Q: What does RPBE//rev-vdW-DF2 give for the reaction SiH3Cl* → SiH2Cl* + H* on Si-terminated MnP-type RhSi(011) (axes b < a < c) precovered with 10.1 F per nm² (1.58 nm² cell) (remark: the surface itself rearranges; the layer rearranges into a lower form than its reference; an adsorbed state may be short-lived; the layer has a lower arrangement that the search missed; the saddle has no imaginary mode on a rigid slab; counts from the reactant's rearranged layer; may include a further rebuilding of the surface; the saddle is mainly another motion than the bond's breaking; the reactant is unbound in this method, so this means little)?
A: The activation barrier from the adsorbed reactant is 0.29 eV.

Q: What does optB88-vdW//rev-vdW-DF2 give for the reaction HCOOH* → HCOO* + H* on Rh(211) precovered with 1.7 (EtCp) per nm² (1.78 nm² cell) (remark: the same calculation in rev-vdW-DF2 missed its lab check on clean surfaces' barriers)?
A: The activation barrier from the adsorbed reactant is 0.25 eV and the reverse activation barrier from the separately adsorbed products is 1.16 eV.

Q: What does RPBE//rev-vdW-DF2 give for the surface reaction SiI3_ads → SiI2_ads + I_ads on C54-type TiSi2(131) terminated by both Si and Ti atoms (axis convention a < b < c)?
A: The activation barrier from the adsorbed reactant is 0.04 eV.

Task: estimate the optB88-vdW//rev-vdW-DF2 result for the reaction Ru(chd)(CO)3* → Ru(CO)3* + chd* on Ru(10-15) precovered with 5.9 NH per nm² (1.69 nm² cell, chd: 1,3-cyclohexadiene) (remark: the same calculation in rev-vdW-DF2 missed its lab check on clean surfaces' barriers; the layer rearranges into a higher form than its reference, and a lower one may exist; an adsorbed state may be short-lived; the search may have missed a lower arrangement of the layer; DFT didn't follow the whole path).
Answer: activation barrier from the adsorbed reactant 1.47 eV

Task: estimate the optB88-vdW//rev-vdW-DF2 result for CCO(a) → CO(a) + C(a) on the iridium (100) surface (remark: the same calculation in rev-vdW-DF2 missed its lab check).
Answer: activation barrier from the adsorbed reactant 0.65 eV

Q: What does rev-vdW-DF2 give for the reaction Al(N(CH3)2)Cl2* → AlCl2* + N(CH3)2* on Al/Cu-terminated θ-CuAl2(101) (remark: this method missed its lab check)?
A: The activation barrier from the adsorbed reactant is 0.63 eV and the energy of the transition state relative to the gas-phase reactant is -1.49 eV.

Task: estimate the rev-vdW-DF2 result for the reaction Si2H6* → 2 SiH3* on Si-terminated NbSi2(10-12) precovered with 9.1 Cl per nm² (1.53 nm² cell) (remark: this method missed its lab check on clean surfaces' barriers; the surface itself rearranges; the layer rearranges into a lower form than its reference; an adsorbed state may be short-lived; it may split as it lands; the layer has a lower arrangement that the search missed; counts from the reactant's rearranged layer; the top may be too high, as its layer is in a higher form than the reactant's; the search may have missed a lower arrangement of the layer; may include a further rebuilding of the surface; getting through the layer probably has a higher barrier; only an estimate, as no saddle converged).
Answer: activation barrier from the adsorbed reactant 1.39 eV

Q: What does optB88-vdW//rev-vdW-DF2 give for the reaction Mo((CH3)3CN)2(N(CH3)2)2* → Mo((CH3)3CN)2(CH3NCH2)(N(CH3)2)* + H* on Mo(321) precovered with 16.2 B per nm² (1.67 nm² cell) (remark: the same calculation in rev-vdW-DF2 missed its lab check on clean surfaces' barriers; an adsorbed state may be short-lived; the barrier may be far too high, as the path may not begin at the reactant's lowest pose; only an estimate, as no saddle converged)?
A: The activation barrier from the adsorbed reactant is 1.57 eV.

Q: What does r2SCAN+rVV10//rev-vdW-DF2 give for the surface reaction Al(CH3CH(CH2)CH3)_ads → Al_ads + CH3CH(CH2)CH3_ads on Al/Ru-terminated RuAl(110) (remark: the same calculation in rev-vdW-DF2 missed its lab check; the slab's lower magnetic state isn't used)?
A: The activation barrier from the adsorbed reactant is 0.93 eV.

Task: estimate the optB88-vdW//rev-vdW-DF2 result for the reaction SiH2I2* → SiH2I* + I* on Ni-terminated δ-Ni2Si(100) (axes b < a < c) precovered with 5.7 Cl per nm² (supercell area of 1.05 nm²) (remark: the same calculation in rev-vdW-DF2 missed its lab check on clean surfaces' barriers; an adsorbed state may be short-lived; it may split as it lands).
Answer: activation barrier from the adsorbed reactant 0.43 eV

Task: estimate the RPBE//rev-vdW-DF2 result for the reaction CH3C(CH3)OH* → CH3C(CH2)OH* + H* on Pt(111).
Answer: activation barrier from the adsorbed reactant 0.90 eV

Task: estimate the rev-vdW-DF2 result for the reaction Al(C2H5)(Cp)* → Al(C2H5)* + (Cp)* on Al-terminated NiAl(100) (remark: this method missed its lab check; an adsorbate's ring lies on the surface, and has nearly left its metal).
Answer: activation barrier from the adsorbed reactant 0.39 eV

Q: What does r2SCAN+rVV10//rev-vdW-DF2 give for the reaction Al(hfac)(CH3)* → Al(CH3)* + hfac* on Al/Cu-terminated η2-CuAl(001) (axes b < c < a) (hfac: hexafluoroacetylacetonate) (remark: the same calculation in rev-vdW-DF2 missed its lab check; a lower path, on which other bonds change too, may exist)?
A: The activation barrier from the adsorbed reactant is 2.19 eV.

Q: What does RPBE//rev-vdW-DF2 give for the reaction SiH3SiH2SiH2* → SiH2SiH2* + SiH3* on Mo/Si-terminated tetragonal MoSi2(110) (remark: a bond is so stretched that an adsorbate may be little more than its pieces)?
A: The activation barrier from the adsorbed reactant is 0.40 eV.

Task: estimate the RPBE//rev-vdW-DF2 result for the surface reaction Co(CH3N(CH2)CH2CH2N(CH3)CH3)_ads → Co_ads + CH3N(CH2)CH2CH2N(CH3)CH3_ads on Co/Si-terminated CoSi2(110) (remark: an earlier saddle may be higher).
Answer: activation barrier from the adsorbed reactant 0.35 eV

Task: estimate the optB88-vdW//rev-vdW-DF2 result for the reaction NiCl2* → NiCl* + Cl* on Al-terminated Ni2Al3(10-11) (remark: the same calculation in rev-vdW-DF2 missed its lab check; it probably has a faster way to split).
Answer: activation barrier from the adsorbed reactant 0.10 eV and energy of the transition state relative to the gas-phase reactant -5.45 eV

Q: What does RPBE//rev-vdW-DF2 give for the HfSi(210) surface reaction SiHI3* → SiHI2* + I* (Si-terminated slab, cell edges b < c < a) (remark: an adsorbate has partly split; it probably has a faster way to split; further bonds break past the saddle; the top lies below the separated reactants or products)?
A: The activation barrier from the adsorbed reactant is -0.04 eV.

Task: estimate the RPBE//rev-vdW-DF2 result for the reaction PtCl2(CO)2* → PtCl2(CO)* + CO* on Si-terminated PtSi(011) (axes b < a < c) precovered with 2.5 H per nm² (1.58 nm² cell) (remark: a pose with a barely broken bond is lower; an adsorbed state may be short-lived; it may split as it lands; a lower path, on which other bonds change too, may exist).
Answer: activation barrier from the adsorbed reactant 0.28 eV

Task: estimate the optB88-vdW//rev-vdW-DF2 result for the reaction Sc(Me-amd)Cp2* → Sc(cyclo[CCHCHCHCH])(Me-amd)(Cp)* + H* on Al/Sc-terminated Al3Sc(111) precovered with 6.9 H per nm² (2.03 nm² cell, Me-amd: N,N'-dimethylacetamidinate) (remark: the same calculation in rev-vdW-DF2 missed its lab check on clean surfaces' barriers; the surface itself rearranges; the search may have missed a lower arrangement of the layer).
Answer: activation barrier from the adsorbed reactant 1.22 eV and energy of the transition state relative to the gas-phase reactant 0.12 eV

Q: What does optB88-vdW//rev-vdW-DF2 give for the reaction Ti(N(CH3)2)2Cl2* → Ti(N(CH3)2)Cl2* + N(CH3)2* on Al-terminated γ-TiAl(110) precovered with 7.3 Cl per nm² (supercell area of 1.37 nm²) (remark: the same calculation in rev-vdW-DF2 missed its lab check on clean surfaces' barriers; the surface itself rearranges; the layer rearranges into a lower form than its reference; the layer has a lower arrangement that the search missed; counts from the reactant's rearranged layer; the top may be too high, as its layer is in a higher form than the reactant's; the search may have missed a lower arrangement of the layer; may include a further rebuilding of the surface; the layer is metastable)?
A: The activation barrier from the adsorbed reactant is 1.00 eV.

Task: estimate the rev-vdW-DF2 result for SiH2Cl2* dissociating into SiH2Cl* and Cl* on Ru/Si-terminated RuSi (CsCl type) (110) precovered with 16.5 Ru per square nanometre (supercell area of 0.97 nm²) (remark: this method missed its lab check on clean surfaces' barriers; the program warned about an electronic state; an adsorbed state may be short-lived; it may split as it lands; the surface itself rearranges; a lower path, on which other bonds change too, may exist; the path may rise further; only an estimate, as no saddle converged).
Answer: activation barrier from the adsorbed reactant 0.52 eV

Task: estimate the rev-vdW-DF2 result for the reaction Cu(P(CH3)3)(Cp)* → Cu(cyclo[CCHCHCHCH])(P(CH3)3)* + H* on Cu(111) (remark: this method missed its lab check).
Answer: activation barrier from the adsorbed reactant 1.31 eV and energy of the transition state relative to the gas-phase reactant -0.41 eV

Q: What does rev-vdW-DF2 give for the reaction H2* → 2 H* on Al-precovered (17.1 nm⁻²), Al-terminated Al3Ti(110) (supercell area of 1.4 nm²) (remark: this method missed its lab check on clean surfaces' barriers; DFT didn't follow the whole path)?
A: The activation barrier from the adsorbed reactant is 1.00 eV, the reverse activation barrier from the separately adsorbed products is 0.85 eV and the energy of the transition state relative to the gas-phase reactant is 0.95 eV.

Q: What does optB88-vdW//rev-vdW-DF2 give for the reaction SiF2N(CH3)2* → SiFN(CH3)2* + F* on Si-terminated ZrSi2(021) (axes c < a < b) (remark: the same calculation in rev-vdW-DF2 missed its lab check)?
A: The activation barrier from the adsorbed reactant is 1.19 eV.